Calculated properties

crystal  symmetry  case  method  remark  result
MnCo3  R-3m  -  MEAM (force field)  -  lowest optical phonon frequency at Γ (imaginary shown as negative) 22.91 1/cm
SnSiC₂  #115  ε_biax = +3% in the (110) plane, all other strains zero  MACE-MPA-0 (machine-learned potential)  -  lowest optical phonon frequency at Γ (imaginary shown as negative) 199.1 1/cm
hexagonal gadolinium oxide  -  -  PET-OMat-S (machine-learned potential)  -  lowest optical phonon frequency at Γ (imaginary shown as negative) 97.96 1/cm
MgAl₃  #65  -  MEAM (force field)  -  lowest optical phonon frequency at Γ (imaginary shown as negative) 134.2 1/cm
anti-CdCl2-type cesium oxide  -  ε_biax = +2.4% in the (0001) plane, all other strains zero  r2SCAN+D3(BJ)  -  lowest optical phonon frequency at Γ (imaginary shown as negative) 51.81 1/cm; average high-frequency dielectric constant 3.977; isotropically averaged refractive index n(λ → ∞) 1.994
Ag8Cu7Al  P3m1  -  PET-OMat-S (machine-learned potential)  -  lowest optical phonon frequency at Γ (imaginary shown as negative) 15.95 1/cm
Mn2Fe5  R-3m  -  MACE-MPA-0 (machine-learned potential)  -  lowest optical phonon frequency at Γ (imaginary shown as negative) 35.27 1/cm
ZrTiTe₄  -  two-dimensional structure, +2.4% in-plane biaxial strain  DFT (PBEsol)  doubtful  lowest optical phonon frequency at Γ (imaginary shown as negative) -118.6 1/cm
Cd₂ZnS₃  #156  -  MACE-MPA-0 (machine-learned potential)  -  lowest optical phonon frequency at Γ (imaginary shown as negative) 35.93 1/cm
aluminum niobate  #65  (001)-plane biaxial strain: +1%  DFT (PBE)  -  lowest optical phonon frequency at Γ (imaginary shown as negative) -89.55 1/cm; average high-frequency dielectric constant 5.176; isotropically averaged refractive index n(λ → ∞) 2.275
VSi  #65  at the lattice parameters of TiSi  DFT (PBE)  -  lowest optical phonon frequency at Γ (imaginary shown as negative) 47.49 1/cm
2H-tungsten diselenide  -  (0001)-plane biaxial strain: -2%  DFT (LDA)  -  lowest optical phonon frequency at Γ (imaginary shown as negative) 25.48 1/cm